Calculated properties

1. Ba3Ge2P4 (C2/c): r2SCAN+rVV10 electric field gradient V_zz at Ge -4.82 ×10²¹ V/m², (V_xx − V_yy)/V_zz at the Ge site 0.89, Ge quadrupolar coupling constant C_Q (absolute value) 22.8 MHz, highest pure quadrupole resonance frequency of germanium 3.55 MHz